## Ga2AlPAs2 (space group P3m1, #156), -0.75% biaxial strain in the (0001) plane
GW (G0W0 from r2SCAN) results
calculated band gap: 1.87 eV

## ordered W0.75Mo0.25 (space group P4/nmm, #129)
MACE-MPA-0 (machine-learned potential) results
average volume per atom: 15.9 Å3/atom

## Be2Cu (space group Fd-3m, #227)
hybrid DFT (HSE06) results
calculated band gap: 0.00 eV

## B7N4Sb3 (space group I-4m2)
DFT (r2SCAN) results
average volume per atom: 11.1 Å3/atom

## AlBP2 (space group P3m1, #156), +0.5% uniaxial strain along [1-100]
hybrid DFT (HSE06) results
calculated lowest direct bandgap: 2.059 eV

## Cd5ZnSeS3Te2 (space group Cm, #8)
DFT (PBEsol) results
formation energy: -0.53 eV/atom

## ordered In0.2Al0.8N (space group R-3m, #166), +1.6% biaxial strain in the (0001) plane
DFT (PBEsol) results
average volume per atom: 9.4 Å3/atom

## Li2O (space group Fm-3m)
optB88-vdW results
lowest ω_opt(Γ) (< 0 if imaginary): 440.0 cm⁻¹

## Mn2AuGe (space group P4/mmm, #123)
hybrid DFT (HSE06) results
net magnetization: 2.17 μB per atom

## Na2HfI6 (space group R-3, #148)
PET-OMat-S+D3(BJ) (machine-learned potential) results
B_0: 13 GPa

## NbTiGe (space group P-62m, #189)
DFT (r2SCAN) results
crystal density: 7.181 g cm⁻³
mean distance to the closest neighbouring atom: 2.613 Å
cell length a: 6.889 Å
lattice parameter c: 3.602 Å
mean Nb-site bond distance (CN = 11): 2.906 Å

## CoPt2NiAl4 (space group Cmmm, #65)
DFT (r2SCAN) results
formation energy: -0.78 eV/atom

## LuZrPSe (space group R3m)
DFT-LDA results
density of electronic states g(E) within roughly 0.2 eV on either side of the Fermi level: 0.289 states/eV per atom
Fermi velocity averaged over the Fermi surface: 3.528 10⁵ m/s

## Al2PAs (space group P-4m2), at 2 GPa
DFT (r2SCAN) results
calculated band gap: 1.53 eV

## alpha-CuInSe2
hybrid DFT (HSE06) results
remark: doubtful: it includes the strain energy of another functional's geometry
formation energy: -0.59 eV/atom
expt.: formation enthalpy -200 kJ/mol

## Y2Ag3 (space group I4/mmm, #139)
hybrid DFT (HSE06) results
formation energy: -0.33 eV/atom

## ordered PtTe0.5S0.5Se (space group C2/m, #12)
rVV10 results
density of electronic states g(E) within roughly 0.4 eV on either side of the Fermi level: 0.311 states/eV per atom
modulus of rigidity (Hill average): 26.78 GPa
modulus of elasticity (Hill average): 67.46 GPa
maximum zone-centre vibrational frequency of the computational cell: 295.5 cm⁻¹
VRH Poisson's ratio: 0.260

## TiIr (space group Cmcm), on the lattice of VIr
DFT (r2SCAN) results
electron-phonon resistivity at 300 K: 20.0 μΩ·cm

## ordered Hg0.5Zn0.5Se0.5Te0.5 (space group R3m, #160)
PET-OMat-S (machine-learned potential) results
remark: without LO-TO splitting
highest-frequency Γ mode without LO–TO splitting: 162 cm⁻¹

## Zr2TaRu6Al3 (space group Cmmm, #65), on the lattice of Zr2TaRu6In3
PET-OMAD-S (machine-learned potential) results
remark: without LO-TO splitting
highest-frequency Γ mode without LO–TO splitting: 310 cm⁻¹

## RbSc2Cl7 (space group Cmmm, #65), +1.5% biaxial strain in the (001) plane
DFT (PBEsol) results
remark: without LO-TO splitting
highest-frequency Γ mode without LO–TO splitting: 278 cm⁻¹

## SnGe2Se6 (space group C2/m, #12), on the lattice of SnPt2Se6
rVV10 results
density of electronic states g(E) within roughly 0.2 eV on either side of the Fermi level: 0.470 states/eV per atom

## In2Te (space group Cmcm, #63), +2% biaxial strain in the (100) plane
hybrid DFT (HSE06) results
calculated band gap: 0.00 eV

## MoFe3Si2 (space group P4/mmm)
hybrid DFT (HSE06) results
B_0: 298 GPa